Computed values

We ran rev-vdW-DF2//r2SCAN+rVV10 on SnF4 adsorbed on α-cristobalite SiO2(101) with 4.9 single silanols per nm² (coverage 0.61 per nm², intact) (remark: the same calculation in r2SCAN+rVV10 missed its lab check) and found that its E_ads (negative for stable adsorption) is -1.32 eV.